First-principles data

hybrid DFT (HSE06) run on CsLiCdTe2 in I-4m2 finished: atomic volume = 34.6 Å^3/atom
PET-OMAD-S (machine-learned potential) run on α-PbO2-type germanium dioxide, point defect Pb_Ge, sublattice concentration 1/8 finished: substitution energy E_sub = 3.61 eV
r²SCAN+D3(BJ)-ATM run on ordered In0.2Al0.8As0.2Sb0.8 (11-20) in R3m, film thickness 4.3 Å finished: ionization potential (IP) = 5.40 eV
PET-OMat-S (machine-learned potential) run on Pd4In3Al in P4/mmm, neutral Pd-on-Al antisite, 32-atom cell, from the pure elements finished: E_form = 1.04 eV